[r2SCAN ΔSCF on r2SCAN+rVV10 geometries] a-SiO2 (4.1 OH/nm²), surface O atom (bonded to Si, and to Hf of the adsorbate; 0.4 Å below the adsorbate-free surface's top heavy atom) beside the adsorbed product of the step O-H* + O-Hf(NEtMe)3* → (O)2Hf(NEtMe)2* + HNEtMe (earlier: Hf(NEtMe)4 binds at O-H and loses NEtMe as HNEtMe), adsorption density 0.69 nm⁻² (remark: its lab check passed, but had no case like this; one small patch, and a learned potential made the glass; the surface is metastable, as it has a lower form; the product may have lower forms): core-level O 1s binding energy (from the vacuum level of the adsorbate-free surface, calibrated to one measured line) = 536.80 eV, core-level O 1s binding-energy shift (relative to the substrate's own line) = -1.41 eV, initial-state part of the O 1s shift (relative to the substrate's own line) = -0.84 eV, final-state (screening) part of the O 1s shift (relative to the substrate's own line) = -0.57 eV